First-principles data

| crystal | space group | case | theory | remark | emission width at 0 K (electron capture at charge +5) [eV] |
|---|---|---|---|---|---|
| α-Al2O3 | R-3c | Te on O's site, net spin 1 μB at charge +5 and 0 μB at charge +4, in a metastable form at charge +4 | HSE06 | it has rearranged away from the named sites; an unsure charge correction; such values missed their lab check | 0.62 |